Computed values

compound & space group & method & mean atomic volume at T = 300 K from the PBEsol functional with lattice vibrations [Å^3/atom] \\
\hline
Sr$_2$AuAs & Fm-3m, cubic & PBEsol, at 300 K with vibrations & 26.91 \\